Calculated properties

r²SCAN+rVV10 gives TiF4 adsorbed on bare monoclinic HfO2(-111) (coverage 0.76 per nm², intact) a net Bader charge on the adsorbate of -0.38 e and a vacuum level shift on adsorption of 0.67 eV.